Q: What does PBEsol+D3(BJ) give for CdAgI$_{3}$ (C2/m)?
A: The calculated minimum direct band gap is 1.804 eV.

Q: What does DFT (r2SCAN) give for SrCaMg4Si2Sn2 (Amm2) (on the lattice of SrCaMg4Ga2Sn2)?
A: The lowest optical-branch frequency at the BZ center (negative for an imaginary mode) is 71.99 cm-1.

Q: What does DFT-PBEsol give for CaCs$_{2}$I$_{2}$Cl$_{2}$ (I4/mmm) (remark: doubtful)?
A: The electron effective mass is 0.59 m_e.

Q: What does optB86b-vdW give for LaCu2Ga3 (P6/mmm)?
A: The calculated E$_{gap}$ is 0.00 eV.

Task: estimate the rVV10 result for As$_{4}$S$_{5}$ (P2$_{1}$) (remark: without LO-TO splitting).
Answer: highest Γ-point phonon frequency 359 cm-1

Task: estimate the DFT (r2SCAN) result for ordered Ge$_{0.2}$Si$_{0.8}$C (I-4m2).
Answer: elastic stiffness c13 130.0 GPa, elastic stiffness c33 394.5 GPa, elastic stiffness c44 246.4 GPa, Poisson's ratio from the Hill-averaged bulk and shear moduli 0.159, Vickers hardness H$_{V}$ from an empirical formula 29.27 GPa and longitudinal wave velocity of the polycrystalline aggregate 11.17 km s⁻¹

Task: estimate the hybrid DFT (HSE06) result for TiYSi (P4/nmm).
Answer: volume per atom 20.4 Å³/atom

Q: What does DFT (r2SCAN) give for GaScMg$_{3}$O$_{6}$ (R3m)?
A: The electron effective mass is 0.51 m_e.

Q: What does DFT (LDA) give for ZnTi (Cmmm)?
A: The calculated E$_{gap}$ is 0.00 eV.

Q: What does DFT-PBEsol give for Mg$_{3}$GeC$_{2}$N$_{6}$ (C2/m)?
A: The electron effective mass is 0.67 m_e.

Task: estimate the DFT (r2SCAN) result for ZrNi2Ag3 (P6/mmm).
Answer: formation energy 0.22 eV/atom

Task: estimate the PET-OMAD-S (machine-learned potential) result for TaWSi2C4 (P3m1).
Answer: lowest optical-branch frequency at the BZ center (negative for an imaginary mode) 44.13 cm-1

Q: What does DFT (r2SCAN) give for AgCuZnTiSe4 (I-4)?
A: The electron effective mass is 0.80 m_e.

Experimentally, Ga2O (phase not stated) has a formation enthalpy of -347.5 kJ/mol (298 K).
Task: estimate the r²SCAN+rVV10 result for Ga$_{2}$O (P6$_{3}$mc).
Answer: formation energy -0.83 eV/atom

Q: What does hybrid DFT (HSE06) give for LaKO$_{2}$ (P6$_{3}$/mmc) (remark: doubtful)?
A: The electron effective mass is 0.50 m_e.

Q: What does hybrid DFT (HSE06) give for WTa$_{5}$ (P4/mmm)?
A: The volume per atom is 17.7 Å³/atom.